Calculations on elpasolite Cs₂LiLaCl₆ with r2SCAN+rVV10 yield a normalized first moment of the occupied Cl 3p projected density of states about the VBM of -0.96 eV.

With r2SCAN+rVV10, we obtain for TlAg₂InTe₄ [I4̄, tetragonal] a normalized first moment of the occupied In 5s projected density of states about the VBM of -6.22 eV, a 5p orbital population per In atom (occupied states) of 1.7, a 5s orbital population per Te atom (occupied states) of 1.7, a normalized first moment of the occupied Te 5s projected density of states about the VBM of -11.27 eV, a 5p orbital population per Te atom (occupied states) of 4.4 and a normalized first moment of the occupied Te 5p projected density of states about the VBM of -2.60 eV.

With r2SCAN+rVV10, we obtain for LiCuPaTe₃ [Cmcm, orthorhombic] a normalized first moment of the occupied Te 5s projected density of states about the VBM of -11.58 eV, a 5p orbital population per Te atom (occupied states) of 4.4 and a normalized first moment of the occupied Te 5p projected density of states about the VBM of -3.18 eV.

With r2SCAN+rVV10, we obtain for Rb₆GaAs₃ [P2₁/m, monoclinic] a normalized first moment of the occupied As 4s projected density of states about the VBM of -9.39 eV, a 4p orbital population per As atom (occupied states) of 4.5 and a normalized first moment of the occupied As 4p projected density of states about the VBM of -1.02 eV.